First-principles data

Within r2SCAN, Ge₃Si in No. 186 (+4.5% shear strain between [0001] and [1-100]) is found to have a ΔE vs. the undeformed cell of 6.807 meV/atom and a shear stress σ_s of 2.223 GPa.

ZrTaNb2N4 in Pmm2 (+1.2% biaxial strain in the (001) plane) was studied in PBEsol, where its volume equals 11 Å^3/atom.

CoNiSn₈ in No. 21 was studied in vdW-DF-cx, where its lowest optical phonon frequency at Γ (imaginary shown as negative) equals 48.96 1/cm.

Within PBE, Cs4TiSe4 in P-43m (remark: doubtful) is found to have a directionally averaged hole effective mass (harmonic mean) of 2.271 mₑ.